Computed values

compound & symmetry & system & theory & result \\
\hline
Ag4CuNiSn2 & Pm & - & DFT (PBE) & cell length a 5.069 Å; unit-cell edge length b 4.646 Å; lattice parameter c 5.960 Å; density 9.359 g cm⁻³; average distance from each atom to its closest neighbor 2.802 Å; ∠(a, c) of the conventional cell 90.05 ° \\
Hf3W3Al2C4 & P3m1 & - & DFT (PBEsol) & cell length a 3.123 Å; lattice parameter c 19.07 Å; density 12.26 g cm⁻³; average distance from each atom to its closest neighbor 2.290 Å \\
Al3AsGaP3 & R3m, no. 160 & - & DFT (PBEsol) & cell length a 3.899 Å; lattice parameter c 38.22 Å; density 3.153 g cm⁻³; average distance from each atom to its closest neighbor 2.374 Å; d_min(P–first shell) 2.363 Å; maximum first-shell P–neighbour separation r_max 2.379 Å \\
Cr2Li3Zn3 & P4mm, no. 99 & (001) plane strained biaxially by +1% & DFT (PBE) & cell length a 4.038 Å; lattice parameter c 7.798 Å; density 4.192 g cm⁻³; average distance from each atom to its closest neighbor 2.728 Å; d_min(Zn–first shell) 2.686 Å; maximum first-shell Zn–neighbour separation r_max 2.856 Å \\